First-principles data

Within LDA, As substituting for Se (As(Se)) (site 2 of 3) in NiV2Se6 [#12] (1/18 substitution) is found to have a density of states N(E) averaged over approximately E_F ± 0.4 eV of 0.429 states/eV per atom.

Within r2SCAN, Cr substituting for Co (Cr(Co)) in L12 TaCo3 (1/24 substitution) (remark: doubtful: the cells may be in different spin or electronic states, so their differences needn't come from the stated change) is found to have a density of states N(E) averaged over approximately E_F ± 0.4 eV of 0.679 states/eV per atom.

Within PBEsol, the neutral P vacancy (V(P)) in Zr2CuP [#38] (periodic cell with 28 atoms) is found to have a density of states N(E) averaged over approximately E_F ± 0.4 eV of 0.781 states/eV per atom.

Within HSE06, Zn substituting for Pd (Zn(Pd)) in Sc4RhPd2In [#166] (1/8 substitution) is found to have a density of states N(E) averaged over approximately E_F ± 0.4 eV of 0.450 states/eV per atom.

Within r2SCAN, Mg substituting for Zn (Mg(Zn)) in TiAu3Zn2 [#123] (1/8 substitution) is found to have a density of states N(E) averaged over approximately E_F ± 0.4 eV of 0.423 states/eV per atom, a spin polarization near E_F of 14.49 % and a largest local magnetic moment (spin contribution) of 0.867 Bohr magnetons.

Within HSE06, Ta substituting for Zr (next to 3 C and 3 N) in Zr2TiCN2 [P3m1] (1 in 8) is found to have a density of states N(E) averaged over approximately E_F ± 0.4 eV of 0.269 states/eV per atom.

Hf substituting for Pt in A15 Nb3Pt [Pm-3n] (1 in 8) was studied in optB86b-vdW, where its density of states N(E) averaged over approximately E_F ± 0.4 eV equals 1.043 states/eV per atom.

Li substituting for Ga in B2 CoGa [Pm-3m] (1 in 16) was studied in HISS, where its density of states N(E) averaged over approximately E_F ± 0.4 eV equals 0.148 states/eV per atom.

Within r2SCAN+rVV10, a neutral In vacancy in ScIn [P4/mmm] (32-atom cell) is found to have a density of states N(E) averaged over approximately E_F ± 0.4 eV of 0.853 states/eV per atom.

Neutral interstitial Ag (Ag(i)) in Ca3Pd7Ag2 [#12] (periodic cell with 36 atoms) was studied in PBEsol (remark: doubtful: it relaxed to a cell whose proportions differ from the given one's by over 8%), where its density of states N(E) averaged over approximately E_F ± 0.4 eV equals 0.456 states/eV per atom.

Within r2SCAN, NiAgCu2In8 [#21] is found to have a density of states N(E) averaged over approximately E_F ± 0.4 eV of 0.379 states/eV per atom.

Ge substituting for Ta (Ge(Ta)) in Ta2Co [#140] (1/16 substitution) was studied in HSE06, where its density of states N(E) averaged over approximately E_F ± 0.4 eV equals 0.618 states/eV per atom.

Within rev-vdW-DF2, Cu3Au-type PtCu3 is found to have a density of states N(E) averaged over approximately E_F ± 0.4 eV of 0.493 states/eV per atom.

Te substituting for P (Te(P)) in ordered InP0.5Sb0.5 [#156] (1/9 substitution) was studied in HSEsol, where its density of states N(E) averaged over approximately E_F ± 0.4 eV equals 0.140 states/eV per atom.

Within PBEsol, Fe2Co3Pt5 [#123] is found to have a density of states N(E) averaged over approximately E_F ± 0.4 eV of 1.058 states/eV per atom, a spin polarization near E_F of -49.64 % and a largest local magnetic moment (spin contribution) of 2.898 Bohr magnetons.

Au substituting for Pt (Au(Pt)) (site 2 of 4) in Hf2Pt9Zn [#123] (1/18 substitution) was studied in r2SCAN, where its density of states N(E) averaged over approximately E_F ± 0.4 eV equals 0.421 states/eV per atom.

Ca5Sn2Sb [Fmmm] was studied in HISS, where its density of states N(E) averaged over approximately E_F ± 0.4 eV equals 0.239 states/eV per atom.

The neutral Te vacancy (V(Te)) in Y4GaTeSe2 [#10] (periodic cell with 32 atoms) was studied in LDA, where its density of states N(E) averaged over approximately E_F ± 0.4 eV equals 0.437 states/eV per atom.

Within PBEsol, Au3Ag [I4/mmm] is found to have a density of states N(E) averaged over approximately E_F ± 0.4 eV of 0.277 states/eV per atom.

MnSiGe [#42] was studied in PBEsol+SOC, where its density of states N(E) averaged over approximately E_F ± 0.4 eV equals 0.376 states/eV per atom, its largest local magnetic moment (spin contribution) equals 1.074 Bohr magnetons and its magnitude of the largest atomic orbital magnetic moment equals 0.003 Bohr magnetons.

AuSnSb [P3m1] was studied in OFR2, where its density of states N(E) averaged over approximately E_F ± 0.4 eV equals 0.480 states/eV per atom.

Within HSE12s, a neutral Ti vacancy (10-fold site) in Ti3Te2 [I4/mmm] (45-atom cell) is found to have a density of states N(E) averaged over approximately E_F ± 0.4 eV of 0.542 states/eV per atom.

Ni substituting for Co (site 3 of 3) in RuCo5Al6 [Cmmm] (10% Ni) was studied in PBEsol, where its density of states N(E) averaged over approximately E_F ± 0.4 eV equals 0.397 states/eV per atom.

Mo substituting for Ta (Mo(Ta)) in TaFeGe [#186] (1/12 substitution) was studied in PBEsol, where its density of states N(E) averaged over approximately E_F ± 0.4 eV equals 0.748 states/eV per atom, its spin polarization near E_F equals -33.28 %, its total spin magnetic moment of the cell equals 9.474 Bohr magnetons and its largest local magnetic moment (spin contribution) equals 0.891 Bohr magnetons.

I substituting for S (I(S)) in NbS [#164] (1/18 substitution) was studied in r2SCAN, where its density of states N(E) averaged over approximately E_F ± 0.4 eV equals 0.611 states/eV per atom.

Within r2SCAN+SOC, a neutral Au-on-Zn antisite (Au(Zn)) in Au2AgZn [#123] (periodic cell with 32 atoms) is found to have a density of states N(E) averaged over approximately E_F ± 0.4 eV of 0.262 states/eV per atom.

Within r2SCAN+rVV10, Se substituting for Bi (Se(Bi)) (8-fold site) in RuBi2O6 [#12] (1/8 substitution) is found to have a density of states N(E) averaged over approximately E_F ± 0.4 eV of 0.351 states/eV per atom.

The neutral Co vacancy (V(Co)) in Co4InSe8 [#216] (periodic cell with 26 atoms) was studied in HSE06, where its density of states N(E) averaged over approximately E_F ± 0.4 eV equals 0.376 states/eV per atom.

Zn substituting for Ge (Zn(Ge)) in Co6SiGe2 [#189] (1/6 substitution) was studied in HSE06 (remark: doubtful: the cells may be in different spin or electronic states, so their differences needn't come from the stated change), where its density of states N(E) averaged over approximately E_F ± 0.4 eV equals 0.202 states/eV per atom, its spin polarization near E_F equals -3.14 %, its total spin magnetic moment of the cell equals 26 Bohr magnetons and its largest local magnetic moment (spin contribution) equals 1.848 Bohr magnetons.

Co4Ga [#87] was studied in WC, where its density of states N(E) averaged over approximately E_F ± 0.4 eV equals 1.260 states/eV per atom, its spin polarization near E_F equals -53.07 % and its largest local magnetic moment (spin contribution) equals 1.325 Bohr magnetons.

A neutral Zr vacancy (site 3 of 3) in Zr3TiSeTe7 [P3m1] (36-atom cell) was studied in HISS, where its density of states N(E) averaged over approximately E_F ± 0.4 eV equals 0.196 states/eV per atom.

Sc8C3O [#166] was studied in LDA, where its density of states N(E) averaged over approximately E_F ± 0.4 eV equals 0.765 states/eV per atom.